First-principles data

GW (G0W0@r2SCAN) gives C40 CrSi2 (P6222) (at 15 GPa) a calculated direct gap Eg,dir of 0.902 eV. In experiments on CrSi2 (P6222) at ambient pressure, the smallest direct gap is 0.67 eV (optical absorption).

HSE06+D3(BJ) predicts that ZrSnPtS6 (P3m1) (+0.75% shear strain between [11-20] and [1-100]) has a calculated direct gap Eg,dir of 1.863 eV, a ΔE vs. the undeformed cell of 0.235 meV per atom and a shear stress τ of 0.500 GPa.

HSE predicts that ordered Ge0.25Si0.75O2 (P2/m) has a calculated direct gap Eg,dir of 6.098 eV.

r²SCAN predicts that MgSn2S3 (Immm) (with the lattice vectors of MgPb2S3) has a calculated direct gap Eg,dir of 0.988 eV.